Computed values

Task: estimate the HSE06 result for BiCl6Na [R-3m].
Answer: calculated energy gap 1.8 eV